First-principles data

* MnB<sub>2</sub>O<sub>4</sub> in No. 82, double counting: following, kelvin: 600: PBEsol+DMFT at 600 K with no U on the anions magnetic-ion character at the poorer band edge in DMFT, set to 0 if gapless or if a wide band determines the gap 0.0 %
* LiB<sub>2</sub>N<sub>2</sub> in No. 71: DFT (r2SCAN) average volume per atom 9.7 Å³/atom
* BaSrHf2N4 in P4mm, No. 99: r²SCAN+rVV10 E<sub>f</sub> -1.65 eV atom⁻¹
* CsSrThF<sub>7</sub> in No. 38: hybrid DFT (HSE06) average volume per atom 21.4 Å³/atom